| crystal | space group | system | theory | theoretical band gap [eV] |
|---|---|---|---|---|
| MgBePbGeAs4 | C2 | at the lattice parameters of MgBeSnPbAs4 | PBEsol | 0.00 |